Calculated properties

[SOGGA] BaAu11Zn (P-1), neutral N interstitial defect (N_i), 26-atom supercell, referenced to the pure elements (remark: doubtful: it includes the strain energy of another functional's geometry): formation enthalpy = 2.1 eV
[DFT-r2SCAN] Ba4MgAg2 (P63/mmc), neutral Ba vacancy (6-fold site), 42-atom cell, from the pure elements: formation enthalpy = 0.6 eV
[BEEF-vdW] InGa6As5Sb2 (Imm2), neutral As vacancy defect (v_As) (site 5 of 5), 28-atom supercell, referenced to the pure elements: formation enthalpy = 2.6 eV
[DFT-r2SCAN] Al7P2As3Sb2 (R3m), neutral P vacancy (site 2 of 2), 56-atom cell, from the pure elements: formation enthalpy = 3.9 eV
[DFT-PBEsol] Ag2GaSnSe4 (I-4), neutral Ag vacancy defect (v_Ag) (site 2 of 2), 40-atom supercell, referenced to the pure elements: formation enthalpy = -0.4 eV
[HSE06+D3(BJ)] calcium iodide (R-3m), neutral I vacancy defect (v_I), 36-atom host supercell, I-rich regime (remark: doubtful: it includes the strain energy of another functional's geometry): formation enthalpy = 4.4 eV
[HSE06+D3(BJ)] TaPt2S3Se3 (P3m1), neutral S antisite on the Se site (S_Se) (site 2 of 3), 36-atom supercell, referenced to the pure elements (remark: doubtful: it includes the strain energy of another functional's geometry): formation enthalpy = -0.4 eV
[r2SCAN+SOC] NbWO4 (I41md), neutral W antisite on the Nb site (W_Nb), 36-atom supercell, referenced to the pure elements (remark: doubtful: it includes the strain energy of another functional's geometry): formation enthalpy = 2.2 eV
[MACE-MPA-0 (machine-learned potential)] Sr3InO (Pmma), neutral Sr vacancy defect (v_Sr) (9-fold site), 30-atom supercell, referenced to the pure elements: formation enthalpy = 2.0 eV
[DFT-r2SCAN] AgTlS (Pnma), neutral Cu interstitial defect (Cu_i), 24-atom supercell, referenced to the pure elements: formation enthalpy = 1.1 eV
[DFT-PBEsol] Ce4Rh12Si (Im-3m), neutral Rh vacancy defect (v_Rh) (12-fold site), 34-atom supercell, referenced to the pure elements: formation enthalpy = 1.6 eV
[MACE-MPA-0 (machine-learned potential)] Sc5Ga2Sn (Fmmm), neutral Sn vacancy defect (v_Sn), 32-atom supercell, referenced to the pure elements: formation enthalpy = 3.5 eV